Calculated properties

trigonal ZrPd2P2 [P-3m1] by r2SCAN meta-GGA -> lightness in the CIE L*a*b* color space 72, CIELAB a* (+ red, − green) 3, CIE 1976 b* coordinate -3, C* (CIELAB color) 4
orthorhombic Pt2RhAl [Cmmm] by r2SCAN meta-GGA -> lightness in the CIE L*a*b* color space 83, CIELAB a* (+ red, − green) 0.00, CIE 1976 b* coordinate 3, C* (CIELAB color) 3